DFT results

C4H12CuN2O4 (P2_1/c, #14) by r²SCAN+rVV10 => electrons per atom (filled shells, N 2p) 4.4, band centre from the valence band top (filled shells, N 2p) -6.07 eV, electrons per atom (filled shells, H 1s) 0.5, band centre from the valence band top (filled shells, H 1s) -6.29 eV, electrons per atom (filled shells, Cu 3d) 9.3, band centre from the valence band top (filled shells, Cu 3d) -2.19 eV
La3Mg4Sn4 (Immm, #71) by r²SCAN => electrons per atom (filled shells, Sn 5p) 3.6, band centre from the Fermi level (filled shells, Sn 5p) -2.33 eV
Nb4Ge2CN (P-3m1, #164) by r²SCAN => electrons per atom (filled shells, Nb 4d) 4.0, band centre from the Fermi level (filled shells, Nb 4d) -3.41 eV, electrons per atom (filled shells, Ge 4s) 1.3, band centre from the Fermi level (filled shells, Ge 4s) -9.12 eV, electrons per atom (filled shells, Ge 4p) 2.8, band centre from the Fermi level (filled shells, Ge 4p) -3.24 eV
Y4InTe3 (Cmmm, #65) by r²SCAN+rVV10 => electrons per atom (filled shells, Y 4d) 2.1, band centre from the Fermi level (filled shells, Y 4d) -2.86 eV, electrons per atom (filled shells, In 5s) 1.2, band centre from the Fermi level (filled shells, In 5s) -5.61 eV, electrons per atom (filled shells, In 5p) 2.6, band centre from the Fermi level (filled shells, In 5p) -1.31 eV